Simulation summary

Calculations on the silver fluoride AgF2 (space group #14) with PBE+D3(BJ) yield a shortest distance from Ag to another atom of 2.092 Å.

With GGA-PBEsol, we obtain for the silver sulfide Ag2S (space group #11) a shortest distance from Ag to another atom of 2.390 Å.